Calculated properties

| formula | space group | case | theory | remark | result |
|---|---|---|---|---|---|
| Ba2Ag2ZnO2S2 | I4/mmm | - | PBEsol | - | average electron effective mass 0.16 m_e |
| CaNS3 | R-3 | - | LDA | - | density of electronic states g(E) within roughly 0.2 eV on either side of the Fermi level 0.172 states/eV per atom |
| Ga2SnSi3O11 | P1 | cell parameters taken from Al2SnSi3O11 | rev-vdW-DF2 | - | average electron effective mass 0.58 m_e |
| MgHfN2 | P3m1 | - | r2SCAN | - | calculated VBM–CBM gap 2.8 eV |
| Cs2PdMgBr6 | I4/mmm | - | PET-MAD-S 1.6 (machine-learned potential) | - | bulk modulus 18 GPa |
| TaRh | P4/mmm | - | PET-OMat-S (machine-learned potential) | - | second-order elastic constant C44 99.83 GPa; Poisson's ratio (Hill) 0.365; polycrystalline longitudinal sound velocity 4.620 km/s; v_t (polycrystal) 2.131 km/s; elastic Debye temperature θ_D 284.1 K |
| Na2AlFeO4 | P2/m | - | r2SCAN | doubtful | average electron effective mass 4.93 m_e |
| ZrIrPb | P-62m | - | PBEsol | - | density of electronic states g(E) within roughly 0.2 eV on either side of the Fermi level 0.218 states/eV per atom; G_Hill 53.92 GPa; E_Hill 145.6 GPa; second-order elastic constant C11 242.1 GPa; second-order elastic constant C12 150.3 GPa; second-order elastic constant C13 126.2 GPa |
| SnGe9Si2 | P-4m2 | - | HSE12s | - | calculated direct band gap 0.631 eV |
| CoPd4Zn | P4/mmm | - | HSE06 | - | density of electronic states g(E) within roughly 0.2 eV on either side of the Fermi level 0.281 states/eV per atom; degree of spin polarisation around E_F -25.93 %; largest single-site spin moment (m_max) 2.471 Bohr magnetons |
| ordered Si0.5Ge0.5 | P4322 | - | r2SCAN | - | formation energy from the elements 0.0 eV per atom |
| PbZnTe2 | P3m1 | - | PBEsol | - | hole effective mass m_h* harmonically averaged over directions 0.425 m_e |
| TaAsSe | Immm | - | vdW-DF3-opt1 | - | calculated VBM–CBM gap 0.0 eV |
| Rb3Nb2S11 | C2/c | - | HSE06 | - | calculated VBM–CBM gap 2.4 eV |
| SnV2S6 | C2/m | spins ferromagnetic | r²SCAN+D3(BJ) | - | formation energy from the elements -0.9 eV per atom |
| Ga4AlBP6 | P3m1 | - | PET-OMat-S (machine-learned potential) | - | average volume per atom 19 Å³ per atom |
| Ge6SSe2Te3 | C2/m | - | r2SCAN | - | formation energy from the elements -0.1 eV per atom |
| B5N3As2 | Cm | +2% biaxial strain in the (001) plane, other dimensions held | MACE-MPA-0 (machine-learned potential) | doubtful: it relaxed to a cell whose proportions differ from the given one's by over 8% | energy difference ΔE with respect to the unstrained lattice 9.062 meV atom⁻¹; half-trace of the in-plane stress tensor (compression negative) 7.922 GPa |
| Pb3Se4 | C2/m | - | PET-OMAD-S (machine-learned potential) | - | lowest zone-center optical phonon frequency (negative if imaginary) 39.08 cm⁻¹ |
| Sr2Cu6Sn | C2/m | - | WC | - | calculated VBM–CBM gap 0.0 eV |
| TiWMoCo | Imm2 | - | r2SCAN | - | mass density 10.87 g cm⁻³; ⟨d_NN⟩ 2.653 Å; unit-cell parameter a 3.124 Å; b lattice parameter 4.303 Å; lattice constant c 8.785 Å; average distance from the W site to its 14 nearest neighbors 2.855 Å |
| Mg2Au2Ga | Immm | +1% biaxial strain in the (010) plane | PBEsol | - | density of electronic states g(E) within roughly 0.2 eV on either side of the Fermi level 0.293 states/eV per atom; energy difference ΔE with respect to the unstrained lattice 1.181 meV atom⁻¹; half-trace of the in-plane stress tensor (compression negative) 1.061 GPa |
| AgCu3Al8 | C222 | - | MACE-MPA-0 (machine-learned potential) | - | G_Hill 30.72 GPa; E_Hill 83.46 GPa; Poisson's ratio (Hill) 0.358; polycrystalline longitudinal sound velocity 5.538 km/s; v_t (polycrystal) 2.601 km/s; elastic Debye temperature θ_D 348.3 K |
| Mg2Cd3ZnO6 | P2/m | - | r2SCAN | - | average volume per atom 12 Å³ per atom |